Calculated properties

compound & case & method & remark & smallest bond length d(Ni–Al) [Å] & largest bonded Ni–Al distance [Å] & minimum Ni–Ni bond length [Å] & longest Ni–Ni bond length [Å] & length of the Ni-Sn bond to the adsorbed species [Å] \\
\hline
clean NiAl(110) & surface Ni atom (bonded to 6 Al and 4 Ni, and to Sn of the adsorbate; 0.2 Å below the adsorbate-free surface's top heavy atom) beside intact adsorbed SnCl4, at a coverage of 1.08/nm² & r2SCAN+rVV10 & partly dissociated, with a bond stretched by over 18%; at best metastable, as a reacted form is lower & 2.40 & 2.50 & 2.75 & 2.93 & 2.61 \\